First-principles data

- aluminium (Al) in Fm-3m, under [221] uniaxial tensile stress: r2SCAN transverse strain perpendicular to the loading direction and to [1-10] at 1% tensile strain -0.3 %, transverse strain perpendicular to the loading direction and to [1-10] at 2.5% tensile strain -0.8 %, transverse strain perpendicular to the loading direction and to [1-10] at 5% tensile strain -1.5 %, transverse strain perpendicular to the loading direction and to [1-10] at 7.5% tensile strain -2.2 %, transverse strain perpendicular to the loading direction and to [1-10] at 10% tensile strain -3.2 %, transverse strain perpendicular to the loading direction and to [1-10] at 12.5% tensile strain -4.4 %
- trisilicon tetranitride (Si3N4) in P63/m, beta-Si3N4 structure type, [2-1-10] compression test, cell otherwise relaxed: r2SCAN lateral strain normal to both the load axis and [0001] at 12% axial compression 4.7 %, lateral strain normal to both the load axis and [0001] at 14% axial compression 5.4 %, lateral strain normal to both the load axis and [0001] at 14.2% axial compression 5.5 %
- MoSi2 in I4/mmm, C11b structure, in tension along [110], other stresses relaxed: r2SCAN (remark: past the first instability in r2SCAN) [001] lateral strain at a longitudinal tensile strain of 12.5% -1.1 %, [001] lateral strain at a longitudinal tensile strain of 15% -1.2 %, [001] lateral strain at a longitudinal tensile strain of 17.5% -1.3 %, [001] lateral strain at a longitudinal tensile strain of 20% -1.4 %, [001] lateral strain at a longitudinal tensile strain of 22.5% -1.5 %, [001] lateral strain at a longitudinal tensile strain of 25% -1.5 %
- NiAl in Pm-3m, under a constant hydrostatic pressure of 4 GPa, in tension along [100], other stresses relaxed, stress and strain counted from the hydrostatic state: r2SCAN (remark: past the first instability in r2SCAN) transverse strain perpendicular to the loading direction and to [010] at 70% tensile strain -12.3 %
- carbon (C) in P63/mmc, graphite-type, tensile axis ∥ [2-1-10], all other σ_ij = 0: r2SCAN+rVV10 transverse strain perpendicular to the loading direction and to [0001] at 1% tensile strain -0.2 %, transverse strain perpendicular to the loading direction and to [0001] at 2.5% tensile strain -0.4 %, transverse strain perpendicular to the loading direction and to [0001] at 5% tensile strain -0.8 %, transverse strain perpendicular to the loading direction and to [0001] at 7.5% tensile strain -1.1 %, transverse strain perpendicular to the loading direction and to [0001] at 10% tensile strain -1.5 %, transverse strain perpendicular to the loading direction and to [0001] at 12.5% tensile strain -1.7 %
- cobalt disilicide (CoSi2) in Fm-3m, cubic fluorite, constant equitriaxial tension of 2 GPa plus stretching along [100], other σ components relaxed, Δσ and Δε taken from the equitriaxial state: r2SCAN (remark: run without spin, though a magnetic state lies lower at the highest stress; past the first instability in r2SCAN) transverse strain perpendicular to the loading direction and to [010] at 30% tensile strain -7.6 %, transverse strain perpendicular to the loading direction and to [010] at 32.5% tensile strain -7.9 %, transverse strain perpendicular to the loading direction and to [010] at 35% tensile strain -8.2 %, transverse strain perpendicular to the loading direction and to [010] at 37.5% tensile strain -8.4 %, transverse strain perpendicular to the loading direction and to [010] at 40% tensile strain -8.6 %, transverse strain perpendicular to the loading direction and to [010] at 42.5% tensile strain -8.9 %
- elemental silicon (Si) in Fd-3m, ordered alloy formed by replacing 1 out of every 16 Si atoms with Mg, F-43m Si15Mg cell, zero net charge, [111] tensile loading, transverse and shear stresses relaxed: r2SCAN transverse strain perpendicular to the loading direction and to [1-10] at 15% tensile strain -3.0 %, transverse strain perpendicular to the loading direction and to [1-10] at 17.5% tensile strain -3.3 %, transverse strain perpendicular to the loading direction and to [1-10] at 20% tensile strain -3.4 %
- AlN in P63mc, ordered alloy with Ga on 1 of 6 Al sites, wurtzite structure, neutral Al5GaN6 cell of symmetry P31m, in tension along [0001], other stresses relaxed: r2SCAN [2-1-10] lateral strain at a longitudinal tensile strain of 1% -0.2 %, [2-1-10] lateral strain at a longitudinal tensile strain of 2.5% -0.4 %, [2-1-10] lateral strain at a longitudinal tensile strain of 5% -0.8 %, [2-1-10] lateral strain at a longitudinal tensile strain of 7.5% -1.0 %, [2-1-10] lateral strain at a longitudinal tensile strain of 10% -1.2 %, [2-1-10] lateral strain at a longitudinal tensile strain of 12.5% -1.3 %